{"compound": "Mg₄MnV₃(PO₄)₄(OH)F₃", "space_group": "P1", "method": "r2SCAN+U", "largest atomic moment [μB]": 4.23, "magnetisation [T]": 0.00, "lead of parallel spins over the best other order [meV per magnetic atom]": -60}
{"compound": "NaCa₆Ni₃O₁₂", "space_group": "R32", "method": "r2SCAN meta-GGA", "largest atomic moment [μB]": 1.89, "magnetisation [T]": 0.00, "lead of parallel spins over the best other order [meV per magnetic atom]": -3}
{"compound": "LiBaNi₂Al₄O₁₁", "space_group": "R3̄m", "method": "r2SCAN meta-GGA", "remark": "the magnetic order is undecided", "largest atomic moment [μB]": 1.60, "magnetisation [T]": 0.06, "lead of parallel spins over the best other order [meV per magnetic atom]": -3.3}
{"compound": "Ni₂Pd₅Te", "space_group": "C2/m", "method": "r2SCAN meta-GGA", "remark": "the magnetic order is undecided", "largest atomic moment [μB]": 0.91, "magnetisation [T]": 0.00, "size of the spin polarisation at Fermi level [%]": 0.00, "lead of parallel spins over the best other order [meV per magnetic atom]": 0.0}
{"compound": "La₂WO₅", "space_group": "I4/m", "method": "r2SCAN meta-GGA", "largest atomic moment [μB]": 0.24, "magnetisation [T]": 0.00, "lead of parallel spins over the best other order [meV per magnetic atom]": -16}
{"compound": "Mg3V2O5", "space_group": "P21/m", "method": "r2SCAN+U", "largest atomic moment [μB]": 2.16, "magnetisation [T]": 0.00, "lead of parallel spins over the best other order [meV per magnetic atom]": -334}
{"compound": "CaNb₂S₆", "space_group": "P1", "method": "r2SCAN meta-GGA", "largest atomic moment [μB]": 0.44, "magnetisation [T]": 0.00, "size of the spin polarisation at Fermi level [%]": 0.00, "lead of parallel spins over the best other order [meV per magnetic atom]": -16}
{"compound": "La₄Zn₅P", "space_group": "Cmcm", "method": "r2SCAN meta-GGA", "remark": "the magnetic order is undecided", "largest atomic moment [μB]": 0.22, "magnetisation [T]": 0.06, "size of the spin polarisation at Fermi level [%]": 15}
{"compound": "CoMnS₂", "space_group": "R3m", "method": "r2SCAN meta-GGA", "largest atomic moment [μB]": 4.03, "magnetisation [T]": 0.00, "lead of parallel spins over the best other order [meV per magnetic atom]": -235}
{"compound": "NaFe₄N₄", "space_group": "R3̄m", "method": "r2SCAN meta-GGA", "largest atomic moment [μB]": 3.13, "magnetisation [T]": 0.00, "size of the spin polarisation at Fermi level [%]": 0.00, "lead of parallel spins over the best other order [meV per magnetic atom]": -476}
{"compound": "V2RuAu", "space_group": "I4/mmm", "method": "r2SCAN meta-GGA", "largest atomic moment [μB]": 0.68, "magnetisation [T]": 0.00, "size of the spin polarisation at Fermi level [%]": 0.00, "lead of parallel spins over the best other order [meV per magnetic atom]": -12.4}
{"compound": "CuTaF8", "space_group": "P21/c", "method": "r2SCAN+rVV10", "largest atomic moment [μB]": 1.17, "magnetisation [T]": 0.00, "lead of parallel spins over the best other order [meV per magnetic atom]": -109}
{"compound": "Mn₂MoTc₂F₁₅", "space_group": "Cc", "method": "r2SCAN+U", "largest atomic moment [μB]": 4.12, "magnetisation [T]": 0.00, "lead of parallel spins over the best other order [meV per magnetic atom]": -43}
{"compound": "Mn₃PdC", "space_group": "Pm3̄m", "method": "r2SCAN meta-GGA", "largest atomic moment [μB]": 3.20, "magnetisation [T]": 0.00, "size of the spin polarisation at Fermi level [%]": 0.00, "lead of parallel spins over the best other order [meV per magnetic atom]": -119.8}
{"compound": "MnHf2TaN5", "space_group": "Cm", "method": "r2SCAN meta-GGA", "largest atomic moment [μB]": 3.89, "magnetisation [T]": 0.00, "lead of parallel spins over the best other order [meV per magnetic atom]": -77.7}
{"compound": "MoPt₃P₅", "space_group": "P3m1", "method": "r2SCAN+rVV10", "remark": "the magnetic order is undecided", "largest atomic moment [μB]": 0.86, "magnetisation [T]": 0.08, "size of the spin polarisation at Fermi level [%]": 0.00, "lead of parallel spins over the best other order [meV per magnetic atom]": 1}